DFT results

Formula & Space group & Case & Functional & Remark & Result \\
\hline
SnSiGe2 & R3m, no. 160 & uniaxial ε_[0001] = +2.4%, ε_⊥ = 0 & PBEsol & - & average nearest-neighbor distance 2.502 Å; min. Sn–1NN distance 2.594 Å; longest Sn bond length in the first coordination shell 2.696 Å \\
AgGaSn & I4mm & +2% biaxial strain in the (001) plane, other dimensions held & PBEsol & - & average nearest-neighbor distance 2.911 Å; min. Ga–1NN distance 2.817 Å; longest Ga bond length in the first coordination shell 3.224 Å \\
Ti-Zn compound TiZn2 & P63/mmc, no. 194 & lattice fixed to that of MgZn2 & PBEsol & - & average nearest-neighbor distance 2.663 Å; average Ti-site bond length (16 nearest neighbors) 3.030 Å \\
terbium bismuth oxide Tb2BiO2 & I4/mmm, no. 139 & +3% biaxial (100) strain at constant perpendicular cell length & PBE & - & average nearest-neighbor distance 2.551 Å; min. O–1NN distance 2.261 Å; longest O bond length in the first coordination shell 2.290 Å \\
Au-Pd-In compound AuPd4In3 & P-6m2, no. 187 & lattice fixed to that of AuAg4In3 & PBEsol & - & average nearest-neighbor distance 2.811 Å; average Pd-site bond length (12 nearest neighbors) 2.914 Å \\
Al3As2Sb & Imm2 & +2% biaxial strain in the (001) plane, other dimensions held & PBEsol & - & average nearest-neighbor distance 2.523 Å; min. As–1NN distance 2.495 Å; longest As bond length in the first coordination shell 2.523 Å \\
BiSbSeTe2 & Pm, no. 6 & +1.5% shear deformation between [010] and [100] & PBE+D3(BJ) & - & average nearest-neighbor distance 2.959 Å; min. Te–1NN distance 2.961 Å; longest Te bond length in the first coordination shell 3.150 Å \\
gallium indium phosphide Ga5InP6 & P3m1, no. 156 & lattice fixed to that of Ga5InAs6 & r²SCAN & - & average nearest-neighbor distance 2.458 Å; average P-site bond length (4 nearest neighbors) 2.489 Å \\
magnesium copper sulfide MgCu2S2 & P-4m2, no. 115 & lattice fixed to that of MgCu2Se2 & PBE & - & average nearest-neighbor distance 2.542 Å; average S-site bond length (6 nearest neighbors) 2.547 Å \\
Mg2SnBr6 & - & sheet, +1.5% biaxial strain in its plane & PBE & - & average nearest-neighbor distance 2.744 Å; geometric thickness (center to center of the outermost atoms) 3.198 Å; min. Br–1NN distance 2.691 Å; longest Br bond length in the first coordination shell 3.037 Å \\
SbVSe2Te2 & P2/m, no. 10 & +2% biaxial (100) strain at constant perpendicular cell length & PBEsol & - & average nearest-neighbor distance 2.606 Å; min. Se–1NN distance 2.463 Å; longest Se bond length in the first coordination shell 2.799 Å \\
indium aluminum arsenide InAl2As3 & Cm, no. 8 & lattice fixed to that of InAl2P3 & PBEsol & - & average nearest-neighbor distance 2.396 Å; average As-site bond length (4 nearest neighbors) 2.428 Å \\
rubidium silver telluride Rb5AgTe3 & P-62m, no. 189 & lattice fixed to that of K5AgTe3 & PBEsol & - & average nearest-neighbor distance 3.152 Å; mean radius of the first coordination shell around the rubidium site 3.562 Å \\
NiAs-type SnCu & P63/mmc, no. 194 & uniaxial ε_[0001] = -4.5%, ε_⊥ = 0 & PBEsol & - & average nearest-neighbor distance 2.517 Å; min. Sn–1NN distance 2.661 Å; longest Sn bond length in the first coordination shell 2.661 Å \\
beta-BiI & - & +1% biaxial (100) strain at constant perpendicular cell length & r2SCAN+D3(BJ) & - & average nearest-neighbor distance 3.088 Å; min. I–1NN distance 3.117 Å; longest I bond length in the first coordination shell 3.131 Å \\
pilsenite (Bi4Te3) & R-3m, no. 166 & +3% biaxial (0001) strain at constant perpendicular cell length & PBE & - & average nearest-neighbor distance 3.167 Å; min. Te–1NN distance 3.145 Å; longest Te bond length in the first coordination shell 3.336 Å \\
GeScSbTe4 & - & ultrathin sheet & PBEsol & - & average nearest-neighbor distance 2.879 Å; geometric thickness (center to center of the outermost atoms) 10.66 Å; cell parameter a 4.149 Å; average Sc-site bond length (6 nearest neighbors) 2.923 Å \\
hafnium titanium silicide HfTiSi4 & Amm2, no. 38 & +2.4% shear deformation between [010] and [100] & PBE & - & average nearest-neighbor distance 2.517 Å; min. Ti–1NN distance 2.585 Å; longest Ti bond length in the first coordination shell 2.803 Å \\
CuO4I & I-42m, no. 121 & - & PBE+D3(BJ) & doubtful & average nearest-neighbor distance 1.875 Å; cell parameter a 4.824 Å; unit-cell edge length c 7.298 Å; average Cu-site bond length (4 nearest neighbors) 1.987 Å \\
GaB5N5P & P3m1, no. 156 & +2.4% biaxial (0001) strain at constant perpendicular cell length & PBE & - & average nearest-neighbor distance 1.636 Å; min. P–1NN distance 1.836 Å; longest P bond length in the first coordination shell 1.980 Å \\
lead iron titanium oxide PbFe2TiO6 & R3, no. 146 & lattice fixed to that of PbFe2SnO6 & PBEsol & - & average nearest-neighbor distance 2.001 Å; average Ti-site bond length (6 nearest neighbors) 2.006 Å \\
GeSi2 & P-3m1 & -3.6% biaxial strain in the (0001) plane, other dimensions held & PBEsol & - & average nearest-neighbor distance 2.327 Å; min. Ge–1NN distance 2.359 Å; longest Ge bond length in the first coordination shell 2.364 Å \\
cotunnite (PbCl2) & Pnma, no. 62 & +3.6% biaxial (010) strain at constant perpendicular cell length & PBEsol & - & average nearest-neighbor distance 2.823 Å; min. Pb–1NN distance 2.788 Å; longest Pb bond length in the first coordination shell 3.234 Å \\
Zr-V-Al compound ZrVAl6 & P4/mmm, no. 123 & +1.5% shear deformation between [110] and [001] & PBEsol & - & average nearest-neighbor distance 2.740 Å; min. Zr–1NN distance 2.845 Å; longest Zr bond length in the first coordination shell 2.911 Å \\